r2SCAN gives orthorhombic Bi1 Sb3 Y4 [Cmmm] (at a pressure of 4 GPa) a distance from Sb to its farthest first-shell neighbor of 3.061 Å and a relative volume variation of -5.604 %.